Calculated properties

* wolframite-type MoMgO4, point defect Ag_Mg, 1 of 4 replaced: GGA-PBEsol (remark: doubtful: the moment doesn't fit the electron count, so bands are partly filled on this k-mesh) net spin moment of the cell 0.776 μB, largest spin moment on one atom 0.320 μB
* IrCoGe2 (space group Fm-3m), Si substituting for Ge, 1 in 16: BEEF-vdW net spin moment of the cell 12.6 μB, largest spin moment on one atom 1.231 μB